Calculated properties

| Formula | Space group | Case | Method | Result |
|---|---|---|---|---|
| CuS₂Sn | Pmna, orthorhombic | - | MS-PBEl | density of states within about 0.2 eV of the Fermi level 0.499 states/eV per atom |
| CaCuNiSi₂ | I4̄m2, tetragonal | - | HSE06 | volume 15.7 Å³ per atom |
| Ni4PtAl5 | P4/mmm | - | r²SCAN-L | density of states within about 0.2 eV of the Fermi level 0.406 states/eV per atom |
| Fe₂GdSi₂ | I4/mmm, tetragonal | lattice fixed to that of LaFe₂Si₂ | r2SCAN | density of states within about 0.2 eV of the Fermi level 0.409 states/eV per atom; spin polarisation near the Fermi level -15.03 %; largest spin moment on one atom 7.059 μB |